Formula & System & Method & Remark & Energy difference from the wurtzite phase, E − E$_{wurtzite}$ [meV per formula unit] \\
\hline
zinc-blende-type AlN alloyed with In at a cation fraction of 8.33% & 0 GPa, Al$_{44}$In$_4$N$_{48}$ quasirandom supercell, single configuration & LDA & not checked against measurements & 36.2 \\
zinc blende Al0.83Sc0.17N with compensating vacancies on 2.08% of the cation sites and compensating vacancies on 2.08% of the N sites & stress-free, one quasi-random Al39Sc8N47 cell & r2SCAN & not checked against measurements & 90.8 \\
zinc-blende-type GaN alloyed with Er at a cation fraction of 4.17% & 0 GPa, Ga$_{46}$Er$_2$N$_{48}$ quasirandom supercell, single configuration & HSE06 on r²SCAN+rVV10 geometries & not checked against measurements & 24.9 \\
layered hexagonal GaN held planar, containing substitutional oxygen on 6.25% of anion sites compensated by vacancies on 2.08% of cation sites & fully relaxed Ga$_{47}$N$_{45}$O$_3$ supercell & HSE06 on r²SCAN+rVV10 geometries & not checked against measurements & 452.7 \\